Computed values

With r²SCAN + SOC + Boltzmann transport with a constant mean free path, we obtain for NaLuPd6O8 (space group Pm-3) (r2SCAN structure) (remark: not checked against measurements; it has a gap, or nearly one, in some functional, so may be no metal) a transverse orbital magnetoresistance Δρ/ρ (averaged over three axes, with field times mean free path at 100 T nm) of 4.5 %, a transverse orbital magnetoresistance Δρ/ρ (averaged over three axes, with field times mean free path at 1000 T nm) of 150 %, a longitudinal orbital magnetoresistance Δρ/ρ (averaged over three axes, with field times mean free path at 100 T nm) of 1.4 % and a longitudinal orbital magnetoresistance Δρ/ρ (averaged over three axes, with field times mean free path at 1000 T nm) of 20 %.